Compound	Symmetry	experimental value	Method	Result
hexagonal Mn5Si3	P63/mcm	-	MS2	net magnetic moment 0.12 μB per atom
dwornikite (NiSO4·H2O)	-	-	r2SCAN	formation energy -1.33 eV per atom
TlPbI3	Cmcm	-	vdW-DF-cx	formation energy -0.61 eV per atom
karrooite (MgO5Ti2)	-	bulk modulus 158 GPa (karrooite (pseudobrookite type), disordered cations, K' fixed at 4, high-pressure X-ray diffraction)	optB86b-vdW	bulk modulus 168 GPa
Re2Al	I4/mmm	-	r2SCAN	cohesive energy 6.43 eV per atom
NdGaO3 (neodymium gallium oxide)	Pnma, orthorhombic	-	r2SCAN, harmonic	highest phonon at Γ with LO-TO splitting 695 cm⁻¹
MgIn2S4 (magnesium indium sulfide)	Imma, orthorhombic	-	vdW-DF2	isotropic shear modulus 23.8 GPa; isotropic Young's modulus 62.6 GPa; isotropic Poisson's ratio 0.314
B2 YAu	Pm-3m	a = 3.559 Å (CsCl type, 298 K)	SCAN	lattice constant a 3.560 Å